First-principles data

gaseous SiMe3Cl, name: chlorotrimethylsilane by binary-encounter-Bethe (BEB) theory on Hartree-Fock orbitals with an ωB97M-V threshold (remark: not checked against measurements) => maximum total EI cross section 15.0 Å², incident electron energy at maximum ionization cross section 70 eV